Computed values

r²SCAN run on L12 Mn3Ge, dilute-limit P incorporation (remark: it replaces Ge) finished: solution enthalpy at the solid solubility limit = 0.96 eV, volume change = -4.1 Å³ per solute atom
r²SCAN run on Ti3AlN (Pm-3m), dilute Si solute (remark: it replaces Al) finished: solution enthalpy at the solid solubility limit = 1.05 eV, volume change = -2.9 Å³ per solute atom
r²SCAN run on Mg2Pt (I4/mcm), dilute-limit Mn incorporation (remark: it replaces Mg) finished: solution enthalpy at the solid solubility limit = 0.35 eV, volume change = -3.7 Å³ per solute atom, solute magnetic moment = 4.2 Bohr magnetons
r²SCAN run on TbRhZn (Pnma), dilute-limit Mo incorporation (remark: it replaces Zn) finished: solution enthalpy at the solid solubility limit = 1.34 eV, volume change = 4.2 Å³ per solute atom
r²SCAN run on orthorhombic TiNiSi (Pnma), dilute As solute (remark: it replaces Si) finished: solution enthalpy at the solid solubility limit = -0.11 eV, volume change = 1.9 Å³ per solute atom
r²SCAN run on Sc5Ge3 (P63/mcm), dilute-limit Sb incorporation (remark: it replaces Ge) finished: solution enthalpy at the solid solubility limit = 0.14 eV, volume change = 7.7 Å³ per solute atom
r2SCAN+rVV10 run on 2H-NbSe2 (P63/mmc), dilute Ta solute (remark: it replaces Nb) finished: solution enthalpy at the solid solubility limit = 0.01 eV, volume change = -0.1 Å³ per solute atom, solute magnetic moment = 0.4 Bohr magnetons
r²SCAN run on Hf2Si (I4/mcm), dilute B replacing Si finished: solution enthalpy at the solid solubility limit = 0.81 eV, volume change = -7.5 Å³ per solute atom
r²SCAN run on B2 RhAl (Pm-3m), dilute-limit Te incorporation (remark: it replaces Al) finished: solution enthalpy at the solid solubility limit = 3.39 eV, volume change = 10.7 Å³ per solute atom
r²SCAN run on Ti2GaC MAX phase (P63/mmc), dilute-limit Co incorporation (remark: it replaces Ga) finished: solution enthalpy at the solid solubility limit = 1.68 eV, volume change = -3.8 Å³ per solute atom, solute magnetic moment = 1.9 Bohr magnetons
r²SCAN run on anti-CdI2-type Ag2F, dilute-limit Mn incorporation (remark: it replaces Ag) finished: solution enthalpy at the solid solubility limit = 2.38 eV, volume change = 3.1 Å³ per solute atom, solute magnetic moment = 4.0 Bohr magnetons
r²SCAN run on ScNiSn (P-62m), dilute-limit Cu incorporation (remark: it replaces Ni) finished: solution enthalpy at the solid solubility limit = 0.25 eV, volume change = 2.6 Å³ per solute atom
r²SCAN run on YFe2Al10 (Cmcm), dilute-limit Si incorporation (remark: it replaces Al) finished: solution enthalpy at the solid solubility limit = 0.11 eV, volume change = -5.0 Å³ per solute atom
r²SCAN run on ordered TiGe0.5Si1.5 (Pmmn), dilute-limit S incorporation (remark: it replaces Ge) finished: solution enthalpy at the solid solubility limit = 2.21 eV, volume change = -1.5 Å³ per solute atom
r²SCAN run on Sc3GaN (Pm-3m), dilute-limit Cu incorporation (remark: it replaces Ga) finished: solution enthalpy at the solid solubility limit = -0.05 eV, volume change = -0.5 Å³ per solute atom
r²SCAN run on RuO2 (P42/mnm), dilute-limit Co incorporation (remark: it replaces Ru) finished: solution enthalpy at the solid solubility limit = 0.49 eV, volume change = -6.0 Å³ per solute atom
r²SCAN run on Nb3B3C (Cmcm), dilute O replacing C finished: solution enthalpy at the solid solubility limit = 1.04 eV, volume change = -0.8 Å³ per solute atom
r²SCAN run on Co23B6 (Fm-3m), dilute Ti replacing Co finished: solution enthalpy at the solid solubility limit = 0.17 eV, volume change = 2.1 Å³ per solute atom, solute magnetic moment = -0.4 Bohr magnetons
r²SCAN run on Ir3Ge7 (Im-3m), dilute-limit Nb incorporation (remark: it replaces Ge) finished: solution enthalpy at the solid solubility limit = 1.54 eV, volume change = 5.4 Å³ per solute atom
r²SCAN run on palladosilicide (Pd2Si), dilute-limit Sc incorporation (remark: it replaces Pd) finished: solution enthalpy at the solid solubility limit = 0.34 eV, volume change = 6.4 Å³ per solute atom
r²SCAN run on τ-MnAl (P4/mmm), dilute Cu solute (remark: it replaces Mn) finished: solution enthalpy at the solid solubility limit = 0.19 eV, volume change = -2.2 Å³ per solute atom
r²SCAN run on Ti9Se2 (Pbam), dilute-limit Al incorporation (remark: it replaces Ti) finished: solution enthalpy at the solid solubility limit = 0.48 eV, volume change = -3.3 Å³ per solute atom
r²SCAN run on Ti6Si2B (P-62m), dilute-limit Cu incorporation (remark: it replaces Si) finished: solution enthalpy at the solid solubility limit = 0.81 eV, volume change = 0.8 Å³ per solute atom
r²SCAN run on Sr2Cr3As2O2 (I4/mmm), dilute Pd solute (remark: it replaces Cr) finished: solution enthalpy at the solid solubility limit = 0.18 eV, volume change = -0.3 Å³ per solute atom